DFT results

a-InGaZnO4 obtained at a quenching rate of 3 K ps⁻¹, 11 O atoms (those within 4 Å of the defect) at an O vacancy (charge +2; the missing O was bonded to 1 In, 1 Ga and 2 Zn; nearest metals Zn at 2.2 Å, In at 2.5 Å, Ga at 2.7 Å, Zn at 3.0 Å and In at 3.5 Å) / r²SCAN (remark: not checked against measurements; a learned potential made the glass; includes a lasting rearrangement of the glass; without the cell's charged background, about 0.2 eV higher per unit of positive charge) / site-averaged initial-state O 1s CLBE shift relative to the same sites without the defect 0.25 eV